When a (110)-oriented surface of GaIn₂N₅Sc₂ (C2/m, monoclinic) (12.1 Å film) is calculated with DFT (PBEsol), the ionization potential (IP) is 4.3 eV.
We ran hybrid DFT (HSE06) on a (010)-oriented surface of ordered Rb₀.₅Na₂.₅As (Immm, orthorhombic) (8.9 Å film) and found that its ionization potential (IP) is 2.9 eV.
We ran hybrid DFT (HSE06) on a (112̄0)-oriented surface of O₃PtSr (R3̄, rhombohedral) (11.1 Å film) and found that its ionization potential (IP) is 5.6 eV.
We ran SG4 on the (010) surface of Pb3SeTe2 (Pmmn) (6.4 Å film) and found that its ionization potential (IP) is 4.4 eV.
We ran hybrid DFT (HSE06) on a Pd dopant on a Cu site in a sheet of Cl₆Cu₂Sn (1 in 8) (remark: doubtful) and found that its ionization potential (IP) is 6.1 eV.
When the (001) surface of YScN2 (I41/amd) (11.6 Å film) is calculated with hybrid DFT (HSE06), the ionization potential (IP) is 3.7 eV.
We ran hybrid DFT (HSE06) on a (010)-oriented surface of rubidium bisulfide (RbHS) (P2₁/m, monoclinic) (20.2 Å film) and found that its ionization potential (IP) is 5.3 eV.
When a (112̄0) slab of Al₂As₂InN (about 8 Å thick (on the ordered crystal's own axes), with P for the outermost As) is calculated with hybrid DFT (HSE06) (remark: doubtful: the k-points may have missed a band edge, or a crossing of bands), the ionization potential (IP) is 5.8 eV.
We ran TASK on a (100)-oriented surface of thallium(I) hexafluoroantimonate (TlSbF₆) (C2/m, monoclinic) (11.4 Å film) and found that its ionization potential (IP) is 8.9 eV.
When a (112̄0)-oriented surface of BiNSr₃ (P6₃/mmc, hexagonal) (7.2 Å film) is calculated with PBEsol+D3(BJ), the ionization potential (IP) is 1.7 eV.
We ran DFT (r2SCAN) on a (112̄0)-oriented surface of AlAs₃Ga₄Sb₂ (R3m, rhombohedral) (6.2 Å film) and found that its ionization potential (IP) is 5.2 eV.
When a (010)-oriented surface of AgAs₃Ge₂ (Cc, monoclinic) (12.2 Å film) is calculated with DFT (r2SCAN), the ionization potential (IP) is 4.8 eV.